Computed values

Crystal	System	Method	Remark	Result
polar o-Hf0.5Zr0.5O2 with 6.25% of the cations replaced by Al and 1.56% of the O sites left vacant as compensation	(111) thin film under +2% epitaxial strain, equal biaxial, one Hf15Zr15Al2O63 SQS supercell, single-domain, Cartesian 1 along the longest lattice vector of the polar cell, 3 along +P with fluorite as the zero of polarization	DFT-r2SCAN	not checked against measurements	second-order elastic constant C11 268 GPa; second-order elastic constant C22 361 GPa; second-order elastic constant C33 371 GPa; second-order elastic constant C23 122 GPa; second-order elastic constant C13 73 GPa; second-order elastic constant C12 104 GPa
wurtzite AlN with Y on 16.7% of the cation sites, with the dopants filling adjacent basal planes in turn	stress-free, Al40Y8N48 cell, single domain	DFT-r2SCAN	not checked against measurements	second-order elastic constant C11 316 GPa; second-order elastic constant C12 118 GPa; second-order elastic constant C13 112 GPa; second-order elastic constant C33 310 GPa; second-order elastic constant C44 52 GPa
polar o-phase of Hf0.5Zr0.5O2 (Pca2_1) with Ge substituting 6.25% of the cations and 1.56% of the O sites left vacant without charge compensation	fully relaxed, one Hf15Zr15Ge2O63 special quasirandom structure (SQS), single-domain, x_1 along the long axis and x_3 along P, with P referenced to fluorite	DFT-HSE06	not checked against measurements	second-order elastic constant C11 318 GPa; second-order elastic constant C22 380 GPa; second-order elastic constant C33 372 GPa; second-order elastic constant C23 123 GPa; second-order elastic constant C13 88 GPa; second-order elastic constant C12 121 GPa
Pca2_1 ZrO2:(La,Ti) with 6.25% La and 3.12% Ti on the cation sublattice and 1.56% charge-compensating V_O on the O sublattice	fully relaxed, one Zr29La2TiO63 special quasirandom structure (SQS), single-domain, x_1 along the long axis and x_3 along P, with P referenced to fluorite	DFT (LDA)	not checked against measurements	second-order elastic constant C11 356 GPa; second-order elastic constant C22 366 GPa; second-order elastic constant C33 350 GPa; second-order elastic constant C23 126 GPa; second-order elastic constant C13 122 GPa; second-order elastic constant C12 149 GPa
polar o-HfO2 with 12.5% of the cations replaced by Gd and 3.12% of the O sites left vacant as compensation	(111) thin film under -2% epitaxial strain, equal biaxial, one Hf28Gd4O62 SQS supercell, single-domain, Cartesian 1 along the longest lattice vector of the polar cell, 3 along +P with fluorite as the zero of polarization	r2SCAN+rVV10	not checked against measurements	second-order elastic constant C11 390 GPa; second-order elastic constant C22 399 GPa; second-order elastic constant C33 399 GPa; second-order elastic constant C23 145 GPa; second-order elastic constant C13 142 GPa; second-order elastic constant C12 168 GPa
wurtzite GaN with Lu on 33.3% of the cation sites	(0001) film at +1% biaxial strain, one quasi-random Ga32Lu16N48 cell, single domain	r2SCAN+rVV10	not checked against measurements	second-order elastic constant C11 253 GPa; second-order elastic constant C12 128 GPa; second-order elastic constant C13 118 GPa; second-order elastic constant C33 210 GPa; second-order elastic constant C44 76 GPa
polar orthorhombic (Pca21) Hf0.5Zr0.5O2 with La on 6.25% of the cation sites and P on 6.25% of the cation sites	stress-free, one quasi-random Hf14Zr14La2P2O64 cell, single domain, axis 1 the long one and 3 along the polarization as counted from fluorite	DFT-PBEsol	not checked against measurements; the polar phase is strongly distorted; a more distorted form of the stress-free polar phase is lower	second-order elastic constant C11 224 GPa; second-order elastic constant C22 277 GPa; second-order elastic constant C33 332 GPa; second-order elastic constant C23 103 GPa; second-order elastic constant C13 78 GPa; second-order elastic constant C12 101 GPa
wurtzite AlN	(0001) film at +3% biaxial strain, single domain	DFT-PBEsol	not checked against measurements	second-order elastic constant C11 328 GPa; second-order elastic constant C12 96 GPa; second-order elastic constant C13 105 GPa; second-order elastic constant C33 264 GPa; second-order elastic constant C44 121 GPa
Pca2_1 ZrO2:(Y,Ti) with 12.5% Y and 6.25% Ti on the cation sublattice and 3.12% charge-compensating V_O on the O sublattice	fully relaxed, one Zr26Y4Ti2O62 special quasirandom structure (SQS), single-domain, x_1 along the long axis and x_3 along P, with P referenced to fluorite	r2SCAN+rVV10	not checked against measurements; the polar phase is strongly distorted	second-order elastic constant C11 343 GPa; second-order elastic constant C22 384 GPa; second-order elastic constant C33 379 GPa; second-order elastic constant C23 128 GPa; second-order elastic constant C13 106 GPa; second-order elastic constant C12 138 GPa
Pca2_1 HfO2:(Y,Ti) with 6.25% Y and 3.12% Ti on the cation sublattice and 1.56% charge-compensating V_O on the O sublattice	fully relaxed, one Hf29Y2TiO63 special quasirandom structure (SQS), single-domain, x_1 along the long axis and x_3 along P, with P referenced to fluorite	DFT-HSE06	not checked against measurements	second-order elastic constant C11 330 GPa; second-order elastic constant C22 395 GPa; second-order elastic constant C33 399 GPa; second-order elastic constant C23 124 GPa; second-order elastic constant C13 93 GPa; second-order elastic constant C12 125 GPa
wurtzite-type AlN with lutetium substituted on 33.3% of the cation sites	(0001) growth plane, -3% biaxial strain, one quasi-random Al32Lu16N48 simulation cell, free of domain walls	DFT (LDA)	not checked against measurements	second-order elastic constant C11 300 GPa; second-order elastic constant C12 159 GPa; second-order elastic constant C13 140 GPa; second-order elastic constant C33 286 GPa; second-order elastic constant C44 62 GPa
wurtzite AlN with Ca on 16.7% of the cation sites and Zr on 16.7% of the cation sites	(0001) film at -1% biaxial strain, one quasi-random Al32Ca8Zr8N48 cell, single domain	DFT-PBEsol	not checked against measurements	second-order elastic constant C11 258 GPa; second-order elastic constant C12 133 GPa; second-order elastic constant C13 118 GPa; second-order elastic constant C33 220 GPa; second-order elastic constant C44 69 GPa
vacancy-compensated 12.5 cation% Y-doped HfO2 in the polar Pca21 structure (3.12% of O sites vacant, dopants grouped on neighbouring cation sites)	mechanically free, Hf28Y4O62 cell, monodomain, long axis as 1, polarization as 3, sign of P taken from the fluorite reference	DFT-PBEsol	not checked against measurements	second-order elastic constant C11 326 GPa; second-order elastic constant C22 388 GPa; second-order elastic constant C33 381 GPa; second-order elastic constant C23 137 GPa; second-order elastic constant C13 103 GPa; second-order elastic constant C12 145 GPa
ZrO2:(Sc,V) in the polar Pca2₁ phase, on 3.12% and 3.12% of cation sites respectively	fully relaxed, one Zr30ScVO64 special quasirandom structure (SQS), single-domain, x_1 along the long axis and x_3 along P, with P referenced to fluorite	DFT-HSE06	not checked against measurements	second-order elastic constant C11 296 GPa; second-order elastic constant C22 385 GPa; second-order elastic constant C33 384 GPa; second-order elastic constant C23 126 GPa; second-order elastic constant C13 84 GPa; second-order elastic constant C12 114 GPa
polar o-HfO2 with 3.12% of the cations replaced by Sr and 1.56% of the O sites left vacant as compensation	(111) thin film under +1% epitaxial strain, equal biaxial, one Hf31SrO63 SQS supercell, single-domain, Cartesian 1 along the longest lattice vector of the polar cell, 3 along +P with fluorite as the zero of polarization	DFT-PBEsol	not checked against measurements	second-order elastic constant C11 341 GPa; second-order elastic constant C22 367 GPa; second-order elastic constant C33 367 GPa; second-order elastic constant C23 118 GPa; second-order elastic constant C13 102 GPa; second-order elastic constant C12 130 GPa
vacancy-compensated Li-doped wurtzite Zn0.67Mg0.33O (Li on 8.33% of cation sites, vacancies on 4.17% of O sites)	single-domain, fully relaxed Zn28Mg16Li4O46 supercell, one special quasi-random structure	DFT-HSE06	not checked against measurements	second-order elastic constant C11 180 GPa; second-order elastic constant C12 97 GPa; second-order elastic constant C13 85 GPa; second-order elastic constant C33 166 GPa; second-order elastic constant C44 42 GPa
polar orthorhombic (Pca21) Hf0.5Zr0.5O2 with Gd on 12.5% of the cation sites and compensating vacancies on 3.12% of the O sites	(001) film at -2% biaxial strain, one quasi-random Hf14Zr14Gd4O62 cell, single domain, axis 1 the long one and 3 along the polarization as counted from fluorite	r2SCAN+rVV10	not checked against measurements	second-order elastic constant C11 390 GPa; second-order elastic constant C22 386 GPa; second-order elastic constant C33 412 GPa; second-order elastic constant C23 152 GPa; second-order elastic constant C13 141 GPa; second-order elastic constant C12 190 GPa
polar o-HfO2 with 6.25% of the cations replaced by Ba and 3.12% of the O sites left vacant as compensation	(001) thin film under 0% epitaxial strain, equal biaxial, one Hf30Ba2O62 SQS supercell, single-domain, Cartesian 1 along the longest lattice vector of the polar cell, 3 along +P with fluorite as the zero of polarization	r2SCAN+rVV10	not checked against measurements	second-order elastic constant C11 363 GPa; second-order elastic constant C22 339 GPa; second-order elastic constant C33 351 GPa; second-order elastic constant C23 111 GPa; second-order elastic constant C13 105 GPa; second-order elastic constant C12 131 GPa
wurtzite AlN with Sc on 27.1% of the cation sites	(0001) film at -1% biaxial strain, one quasi-random Al35Sc13N48 cell, single domain	DFT (LDA)	not checked against measurements	second-order elastic constant C11 332 GPa; second-order elastic constant C12 162 GPa; second-order elastic constant C13 140 GPa; second-order elastic constant C33 252 GPa; second-order elastic constant C44 94 GPa
wurtzite GaN co-doped with Ca (16.7% of cation sites) and Ti (16.7% of cation sites)	(0001) growth plane, -2% biaxial strain, one quasi-random Ga32Ca8Ti8N48 simulation cell, free of domain walls	DFT-r2SCAN	not checked against measurements	second-order elastic constant C11 276 GPa; second-order elastic constant C12 139 GPa; second-order elastic constant C13 115 GPa; second-order elastic constant C33 274 GPa; second-order elastic constant C44 60 GPa
wurtzite AlN with In on 33.3% of the cation sites	(0001) film at +3% biaxial strain, one quasi-random Al32In16N48 cell, single domain	DFT-r2SCAN	not checked against measurements	second-order elastic constant C11 283 GPa; second-order elastic constant C12 91 GPa; second-order elastic constant C13 96 GPa; second-order elastic constant C33 264 GPa; second-order elastic constant C44 96 GPa
polar orthorhombic (Pca21) HfO2 with Zr on 25% of the cation sites, with the dopants filling adjacent cation planes in turn, normal to the polar phase's c axis	stress-free, Hf24Zr8O64 cell, single domain, axis 1 the long one and 3 along the polarization as counted from fluorite	r2SCAN+rVV10	not checked against measurements	second-order elastic constant C11 405 GPa; second-order elastic constant C22 413 GPa; second-order elastic constant C33 400 GPa; second-order elastic constant C23 133 GPa; second-order elastic constant C13 118 GPa; second-order elastic constant C12 157 GPa
wurtzite AlN with Mg on 8.33% of the cation sites and Zr on 8.33% of the cation sites	(0001) film at 0% biaxial strain, one quasi-random Al40Mg4Zr4N48 cell, single domain	DFT-PBEsol	not checked against measurements	second-order elastic constant C11 329 GPa; second-order elastic constant C12 138 GPa; second-order elastic constant C13 115 GPa; second-order elastic constant C33 277 GPa; second-order elastic constant C44 98 GPa
wurtzite GaN with Gd on 4.17% of the cation sites	stress-free, one quasi-random Ga46Gd2N48 cell, single domain	DFT-HSE06	not checked against measurements	second-order elastic constant C11 344 GPa; second-order elastic constant C12 131 GPa; second-order elastic constant C13 103 GPa; second-order elastic constant C33 367 GPa; second-order elastic constant C44 93 GPa
wurtzite AlN co-doped with Ga (16.7% of cation sites) and Gd (16.7% of cation sites)	single-domain, fully relaxed Al32Ga8Gd8N48 supercell, one special quasi-random structure	r2SCAN+rVV10	not checked against measurements	second-order elastic constant C11 302 GPa; second-order elastic constant C12 136 GPa; second-order elastic constant C13 113 GPa; second-order elastic constant C33 303 GPa; second-order elastic constant C44 87 GPa
polar o-ZrO2 with 12.5% of the cations replaced by Gd and 3.12% of the O sites left vacant as compensation	(111) thin film under +2% epitaxial strain, equal biaxial, one Zr28Gd4O62 SQS supercell, single-domain, Cartesian 1 along the longest lattice vector of the polar cell, 3 along +P with fluorite as the zero of polarization	DFT-r2SCAN	not checked against measurements; the polar phase is strongly distorted; a more distorted form of the stress-free polar phase is lower	second-order elastic constant C11 234 GPa; second-order elastic constant C22 322 GPa; second-order elastic constant C33 342 GPa; second-order elastic constant C23 104 GPa; second-order elastic constant C13 63 GPa; second-order elastic constant C12 78 GPa
hexagonal wurtzite AlN with a cation-site Be fraction of 4.17% and an anion-site O fraction of 4.17%	single-domain, fully relaxed Al46Be2N46O2 supercell, one special quasi-random structure	DFT-HSE06	not checked against measurements	second-order elastic constant C11 391 GPa; second-order elastic constant C12 134 GPa; second-order elastic constant C13 107 GPa; second-order elastic constant C33 376 GPa; second-order elastic constant C44 120 GPa
polar o-HfO2 with 12.5% of the cations replaced by In and 3.12% of the O sites left vacant as compensation	fully relaxed, one Hf28In4O62 special quasirandom structure (SQS), single-domain, x_1 along the long axis and x_3 along P, with P referenced to fluorite	DFT-HSE06	not checked against measurements	second-order elastic constant C11 328 GPa; second-order elastic constant C22 387 GPa; second-order elastic constant C33 382 GPa; second-order elastic constant C23 129 GPa; second-order elastic constant C13 95 GPa; second-order elastic constant C12 131 GPa
polar orthorhombic (Pca21) HfO2 with uncompensated vacancies on 4.69% of the O sites	stress-free, Hf32O61 cell, single domain, axis 1 the long one and 3 along the polarization as counted from fluorite	DFT-r2SCAN	not checked against measurements	second-order elastic constant C11 383 GPa; second-order elastic constant C22 393 GPa; second-order elastic constant C33 364 GPa; second-order elastic constant C23 122 GPa; second-order elastic constant C13 108 GPa; second-order elastic constant C12 145 GPa
wurtzite GaN co-doped with Sr (25% of cation sites) and Ge (25% of cation sites)	single-domain, fully relaxed Ga24Sr12Ge12N48 supercell, one special quasi-random structure	DFT (LDA)	not checked against measurements; the gap is narrow, which makes responses unsure	second-order elastic constant C11 208 GPa; second-order elastic constant C12 108 GPa; second-order elastic constant C13 88 GPa; second-order elastic constant C33 228 GPa; second-order elastic constant C44 57 GPa
wurtzite AlN with Ca on 8.33% of the cation sites and Hf on 8.33% of the cation sites	(0001) film at -3% biaxial strain, one quasi-random Al40Ca4Hf4N48 cell, single domain	DFT-r2SCAN	not checked against measurements	second-order elastic constant C11 368 GPa; second-order elastic constant C12 168 GPa; second-order elastic constant C13 122 GPa; second-order elastic constant C33 363 GPa; second-order elastic constant C44 85 GPa
wurtzite AlN with Mg on 33.3% of the cation sites and V on 16.7% of the cation sites	stress-free, one quasi-random Al24Mg16V8N48 cell, single domain	r2SCAN+rVV10	not checked against measurements	second-order elastic constant C11 289 GPa; second-order elastic constant C12 126 GPa; second-order elastic constant C13 110 GPa; second-order elastic constant C33 197 GPa; second-order elastic constant C44 87 GPa